Crystal & Space group & System & Theory & Remark & Density of states within about 0.2 eV of the Fermi level [states/eV per atom] \\
\hline
niobium chromium germanide NbCrGe & P$\bar{6}$2m & (10$\bar{1}$0) surface, 11.6 Å thin film & revPBE & doubtful & 0.794 \\